Computed values

[r2SCAN+U] Ni0.083Cu0.917Nb2O6 in Pbcn, configurationally random alloy: mean nearest neighbour distances (Ni–O) = 2.08 Å, mean nearest neighbour distances (Cu–O) = 2.10 Å
[r2SCAN] Sc0.75La0.25Pd3 in Pm-3m, configurationally random alloy: mean nearest neighbour distances (Sc–Pd) = 2.83 Å, mean nearest neighbour distances (La–Pd) = 2.92 Å
[r2SCAN] LaIn0.25Sc0.75O3 in Pnma, configurationally random alloy: mean nearest neighbour distances (In–O) = 2.16 Å, mean nearest neighbour distances (Sc–O) = 2.11 Å
[r2SCAN] In0.75Rh0.25N in P63mc, configurationally random alloy: mean nearest neighbour distances (In–N) = 2.18 Å, mean nearest neighbour distances (Rh–N) = 2.02 Å
[r2SCAN] Nb0.5Tb0.5B2 in P6/mmm, configurationally random alloy: mean nearest neighbour distances (Nb–B) = 2.55 Å, mean nearest neighbour distances (Tb–B) = 2.60 Å
[r2SCAN] InN0.967P0.033 in P63mc, configurationally random alloy: mean nearest neighbour distances (In–N) = 2.17 Å, mean nearest neighbour distances (In–P) = 2.45 Å
[r2SCAN] CuIn0.625B0.375Se2 in I-42d, random alloy: mean nearest neighbour distances (In–Se) = 2.60 Å, mean nearest neighbour distances (B–Se) = 2.13 Å
[r2SCAN+rVV10] InP0.967N0.033 in P63mc, random alloy: mean nearest neighbour distances (In–P) = 2.55 Å, mean nearest neighbour distances (In–N) = 2.23 Å
[r2SCAN+rVV10] CdSnAs1.5P0.5 in I-42d, configurationally random alloy: mean nearest neighbour distances (Cd–As) = 2.64 Å, mean nearest neighbour distances (Cd–P) = 2.57 Å, mean nearest neighbour distances (Sn–As) = 2.61 Å, mean nearest neighbour distances (Sn–P) = 2.53 Å
[r2SCAN+U] Gd0.375Y0.625VO3 in Pnma, configurationally random alloy: mean nearest neighbour distances (Gd–O) = 2.45 Å, mean nearest neighbour distances (Y–O) = 2.43 Å
[r2SCAN] Ru0.75Fe0.25Al6 in Cmcm, configurationally random alloy: mean nearest neighbour distances (Ru–Al) = 2.58 Å, mean nearest neighbour distances (Fe–Al) = 2.53 Å
[r2SCAN+rVV10] MoSe0.75S1.25 in P63/mmc, configurationally random alloy: mean nearest neighbour distances (Mo–Se) = 2.52 Å, mean nearest neighbour distances (Mo–S) = 2.41 Å
[r2SCAN] Ru0.75Ti0.25 in P63/mmc, configurationally random alloy: mean nearest neighbour distances (Ru–Ru) = 2.71 Å, mean nearest neighbour distances (Ru–Ti) = 2.70 Å, mean nearest neighbour distances (Ti–Ti) = 2.91 Å
[r2SCAN] Ga1.5Al0.5O3 in R-3c, configurationally random alloy: mean nearest neighbour distances (Ga–O) = 1.99 Å, mean nearest neighbour distances (Al–O) = 1.93 Å
[r2SCAN+rVV10] PbTe0.629S0.371 in Fm-3m, configurationally random alloy: mean nearest neighbour distances (Pb–Te) = 3.22 Å, mean nearest neighbour distances (Pb–S) = 3.06 Å
[r2SCAN+rVV10] Cd0.114Zn0.886Se in P63mc, random alloy: mean nearest neighbour distances (Cd–Se) = 2.61 Å, mean nearest neighbour distances (Zn–Se) = 2.45 Å
[r2SCAN] Y3ScIr7Ge6 in Im-3m, configurationally random alloy: mean nearest neighbour distances (Y–Ir) = 2.95 Å, mean nearest neighbour distances (Y–Ge) = 3.00 Å, mean nearest neighbour distances (Sc–Ir) = 2.90 Å, mean nearest neighbour distances (Sc–Ge) = 2.96 Å
[r2SCAN] W0.5Cr0.5B in I41/amd, configurationally random alloy: mean nearest neighbour distances (W–B) = 2.31 Å, mean nearest neighbour distances (Cr–B) = 2.25 Å
[r2SCAN] Ti2.5V2.5Se4 in I4/m, configurationally random alloy: mean nearest neighbour distances (Ti–Ti) = 2.85 Å, mean nearest neighbour distances (Ti–V) = 2.83 Å, mean nearest neighbour distances (Ti–Se) = 2.64 Å, mean nearest neighbour distances (V–V) = 2.80 Å, mean nearest neighbour distances (V–Se) = 2.62 Å
[r2SCAN] TiZrInN in P63/mmc, configurationally random alloy: mean nearest neighbour distances (Ti–N) = 2.12 Å, mean nearest neighbour distances (Zr–N) = 2.25 Å
[r2SCAN+rVV10] Hf0.63Zr0.37Se2 in P-3m1, random alloy: mean nearest neighbour distances (Hf–Se) = 2.67 Å, mean nearest neighbour distances (Zr–Se) = 2.69 Å
[r2SCAN] Co2MnGe0.75Ga0.25 in Fm-3m, configurationally random alloy: mean nearest neighbour distances (Co–Ge) = 2.46 Å, mean nearest neighbour distances (Co–Ga) = 2.48 Å
[r2SCAN] Ca4Ir0.25Pt0.75O6 in R-3c, configurationally random alloy: mean nearest neighbour distances (Ir–O) = 2.03 Å, mean nearest neighbour distances (Pt–O) = 2.03 Å
[r2SCAN+rVV10] W0.85Zr0.15S2 in R3m, random alloy: mean nearest neighbour distances (W–S) = 2.41 Å, mean nearest neighbour distances (Zr–S) = 2.53 Å